Q: What does r²SCAN give for Hf4C3As (P63/mmc)?
A: The nearest-neighbour Hf–C distance is 2.26 Å and the nearest-neighbour Hf–As distance is 2.72 Å.

Task: estimate the r2SCAN+rVV10 result for C4H12F2Ga2N2O8P2 (P-1).
Answer: single-crystal elastic constant C45 0.0 GPa, single-crystal elastic constant C46 5.6 GPa and single-crystal elastic constant C56 2.8 GPa

Task: estimate the r²SCAN result for Mg2NbB6 (P6/mmm).
Answer: shear modulus 190 GPa, tensile modulus 433 GPa, Poisson's ratio (μ) 0.14, ρ_calc 4.09 g/cc, bulk modulus 198 GPa and universal anisotropy factor AU 0.20

Task: estimate the r²SCAN result for BaAg2Hg2O4 (P4/nbm).
Answer: O 2p orbital occupancy per atom 5.1 and oxygen 2p band centre (filled states only, valence band top at zero) -2.50 eV

Q: What does r2SCAN+U give for Sr2Ca6Mn7TiO24 (P1)?
A: The nearest-neighbour Mn–O distance is 1.86 Å, the nearest-neighbour Ti–O distance is 1.93 Å, the nearest-neighbour Ca–O distance is 2.33 Å and the nearest-neighbour Sr–O distance is 2.43 Å.

Q: What does r²SCAN give for La3SnSi (Cmmm)?
A: The Drude plasma frequency is 1.57 eV, the square root of the mean-square Fermi velocity is 2.05 ×10⁵ m/s, the electrical resistivity times electron MFP is 47.0 ×10⁻¹⁶ Ω m², the ħω_p,min is 1.54 eV, the ħω_p (max) is 1.62 eV and the ρ0λ along the best axis is 44.6 ×10⁻¹⁶ Ω m².

Task: estimate the r2SCAN+rVV10 result for C30H35N3O4 (P1).
Answer: formation enthalpy -0.1 eV per atom

Task: estimate the r²SCAN result for MnCoNiSi (F-43m).
Answer: μ0M 1.50 T and spin polarization P at the Fermi energy -7 %

Task: estimate the r²SCAN result for Rh7Ir5 (Cmmm).
Answer: density of states at the Fermi level with spin-orbit coupling 1.09 per eV per atom and binding energy per atom relative to free atoms (SOC included) 5.76 eV per atom

Q: What does r2SCAN+rVV10 give for C13H14N2O6S (P-1)?
A: The hole effective mass at 23° from the normal to the ac plane is 6.6 mₑ and the hole mass 10° off [111] is 14 mₑ.

Task: estimate the r2SCAN+rVV10 result for BaAl2S4 (P4/nbm).
Answer: ratio of bulk modulus to shear modulus 1.73, longitudinal elastic wave velocity (vl) 4.75 km/s, vt 2.71 km/s, vm 3.02 km/s, Debye characteristic temperature 306 K and lower limit of lattice thermal conductivity 0.66 W/mK

Q: What does r²SCAN give for Sr2LaCu9 (R-3m)?
A: The ε2 at 0.5 eV excluding the intraband (Drude) term is 97, the ε2 at 0.75 eV excluding the intraband (Drude) term is 60, the ε2 at 1 eV excluding the intraband (Drude) term is 39, the ε2 at 1.25 eV excluding the intraband (Drude) term is 33, the ε2 at 1.5 eV excluding the intraband (Drude) term is 20 and the ε2 at 2 eV excluding the intraband (Drude) term is 13.